First-principles data

We ran PBEsol on the (010) surface of LiTaO3 (Cmcm) (15.1 Å film) and found that its WF is 5.39 eV.